{"compound": "Pb3Ga4O12", "space_group": "P-1, No. 2", "method": "DFT (r2SCAN)", "total magnetic moment per atom [μ_B/atom]": 0.00}
{"compound": "CdAsP", "space_group": "I212121", "method": "r²SCANh", "total magnetic moment per atom [μ_B/atom]": 0.00}
{"compound": "Li2MnB5O10", "space_group": "P2_1/c, No. 14", "method": "r²SCAN+U", "remark": "the magnetic order is undecided", "total magnetic moment per atom [μ_B/atom]": 0.00}
{"compound": "Ba3Bi2O6", "space_group": "I4/mmm, No. 139", "method": "r²SCAN+rVV10", "total magnetic moment per atom [μ_B/atom]": 0.00}